Simulation summary

We ran DFT-PBE on Cu1 P2 Y1 Zn1 (P3m1) and found that its magnetic moment is 0.00 μB per atom.
We ran DFT-r2SCAN on Ni1 O4 Os1 (Cmcm) and found that its magnetic moment is 0.00 μB per atom.
We ran r²SCAN+rVV10 on Br1 Cu1 Se1 Te1 (P21/c) and found that its magnetic moment is 0.00 μB per atom.
When Br6 Lu1 Na1 Rb2 (I4/m) is calculated with r²SCAN+rVV10, the magnetic moment is 0.00 μB per atom.
When Li2V5F12 (R-3) is calculated with DFT-PBE, the magnetic moment is 0.00 μB per atom.
When Li4 Mg3 Si4 Y3 (Immm) is calculated with DFT-PBE, the magnetic moment is 0.00 μB per atom.
We ran DFT-r2SCAN on germanium diphosphide (Pnma) and found that its magnetic moment is 0.00 μB per atom.
We ran DFT-r2SCAN on CsCuZrS3 (Cmcm) and found that its magnetic moment is 0.00 μB per atom.
We ran DFT-r2SCAN on Ge1 La1 Pt1 (I41md) and found that its magnetic moment is 0.00 μB per atom.
When Ga1 Ti1 (Cmcm) is calculated with DFT-r2SCAN, the magnetic moment is 0.00 μB per atom.
When silver metaphosphate (R3) is calculated with DFT-PBE, the magnetic moment is 0.00 μB per atom.
We ran r²SCAN+rVV10 on Bi1 Cs1 O2 (C2/c) and found that its magnetic moment is 0.00 μB per atom.
We ran DFT-r2SCAN on H3 Lu1 Zr1 (R-3m) and found that its magnetic moment is 0.00 μB per atom.
When S3 Sn1 Tl2 (Cmcm) is calculated with DFT-r2SCAN, the magnetic moment is 0.00 μB per atom.
When Ag3 Lu3 Se8 Sn2 (R-3m) is calculated with r²SCAN+rVV10, the magnetic moment is 0.00 μB per atom.
When Cr1 Mn2 Nb1 O6 (R3) is calculated with r²SCAN+U, the magnetic moment is 0.00 μB per atom.
We ran DFT-PBE on I1 Li1 Se1 Sr1 (P63mc) and found that its magnetic moment is 0.00 μB per atom.
When Cs1 Li1 S2 Zn1 (P222) is calculated with r²SCAN+rVV10, the magnetic moment is 0.00 μB per atom.
We ran DFT-r2SCAN on B1 Ca1 Co1 Mn3 (P6/mmm) and found that its magnetic moment is 1.84 μB per atom.
When Ag1 Cl3 F2 K2 (P4/mmm) is calculated with DFT-r2SCAN, the magnetic moment is 0.00 μB per atom.
When alpha-chromium phosphate is calculated with r²SCAN+U+rVV10, the magnetic moment is 0.00 μB per atom.
We ran vdW-DF-cx on Se1 Ta2 (P4/nmm) and found that its magnetic moment is 0.00 μB per atom.
When Cs2 F6 Fe1 Li1 (P-3m1) is calculated with DFT-HSE06, the magnetic moment is 0.00 μB per atom.
When Ag1 Ba1 Si1 (P-6m2) is calculated with r²SCAN+rVV10, the magnetic moment is 0.00 μB per atom.